Computed values

formula; system; functional; remark; calculated band gap Eg (counting any defect levels) [eV]
Ca/Ta co-doped zinc-blende GaN (33.3% Ca and 16.7% Ta, as fractions of cation sites); no applied stress, one SQS realization with cell contents Ga24Ca16Ta8N48; r²SCAN+rVV10; the same calculation in HSE06 missed its lab check; 1.1